First-principles data

Compound & Space group & Theory & Result \\
\hline
Fr3KF4 & No. 65 & hybrid DFT (HSE06) & calculated VBM–CBM gap 6.2 eV \\
Mg2Ni3Ge & No. 194 & DFT (r2SCAN) & Ni quadrupolar coupling constant C_Q (absolute value) 9.32 MHz; highest zero-field quadrupole resonance frequency of the Ni nuclei 5.03 MHz; zz component of the Ge electric-field-gradient tensor in its principal axis system -9.05 ×10²¹ V/m²; EFG asymmetry parameter η at the Ge site 0.00; Ge quadrupolar coupling constant C_Q (absolute value) 42.9 MHz; highest zero-field quadrupole resonance frequency of the Ge nuclei 7.14 MHz \\
Cs2KNaSn4 & No. 63 & DFT (r2SCAN) & K quadrupolar coupling constant C_Q (absolute value) 1.73 MHz; highest zero-field quadrupole resonance frequency of the K nuclei 0.908 MHz; zz component of the Na electric-field-gradient tensor in its principal axis system -1.60 ×10²¹ V/m²; EFG asymmetry parameter η at the Na site 0.00; Na quadrupolar coupling constant C_Q (absolute value) 4.02 MHz; highest zero-field quadrupole resonance frequency of the Na nuclei 2.01 MHz \\
Zr4InGa & P4/mcc & DFT (r2SCAN) & Bader volume averaged over Zr sites 20.1 Å3; Bader volume averaged over In sites 26.5 Å3; Bader volume averaged over Ga sites 23.1 Å3 \\
PbNpBO6 & C2 & DFT (r2SCAN) & average electron effective mass 45.00 m_e \\
WTeSe & No. 12 & r²SCAN+rVV10 & L* value 65; redness (a*) 1; b* -4; chroma (C*_ab) 4 \\
SrMn(PO4)2 & No. 147 & r²SCAN+U & saturation magnetisation μ_0M_s 0.25 T \\
SrCa7Mn6Fe2O24 & No. 38 & r²SCAN+U & mean atomic volume 11 Å^3/atom \\
ThAuSi & P-6m2 & DFT (r2SCAN) & G-modulus 65.8 GPa; tensile modulus 169 GPa; Poisson's ratio σ 0.28; crystal density 11.4 g/cm^3; modulus of hydrostatic compression 126 GPa; universal anisotropy index A^U 0.13 \\
Mg3ZnIn3 & No. 65 & DFT (r2SCAN) & interband ε_2 at 3 eV 9.6; interband ε_2 at 5 eV 1.5 \\
Zr2Pt9Bi & P4/mmm & DFT (r2SCAN) & unscreened plasma energy of the conduction electrons 2.23 eV; smallest principal Drude plasma energy ħω_p 1.52 eV; position of the lowest plasmon resonance 12.62 eV; fraction of incident sunlight absorbed by an opaque specimen 42 %; VLT (10 nm film) 13 %; width of the hyperbolic frequency range 0.00 eV \\
KLi2BiCl6 & No. 148 & hybrid DFT (HSE06) & calculated VBM–CBM gap 4.8 eV \\
Sr12Co10O27 & P1 & r²SCAN+U & Bader volume averaged over Sr sites 16.6 Å3; Bader volume averaged over Co sites 8.9 Å3; Bader volume averaged over O sites 13.5 Å3 \\
LaAgTe2 & No. 14 & r²SCAN+rVV10 & hole mass 7° off [10−1] 0.38 m_e; hole effective mass along b 1.0 m_e; hole mass 11° off [101] 1.7 m_e \\
Y2PtAg & P21/m & DFT (r2SCAN) & electronic density of states at the Fermi level N(E_F) 0.59 per eV per atom \\
Cs2NiCrSe4 & No. 15 & r²SCAN+rVV10 & electron density-of-states effective mass 5.2 m_e; CB effective density of states at room temperature 3e+20 cm^-3; energy of the next same-spin conduction band above the lowest conduction band 0.00 eV; effective mass of holes 5.1 m_e; hole DOS effective mass 5.1 m_e; effective valence band density of states (300 K) 2.9e+20 cm^-3 \\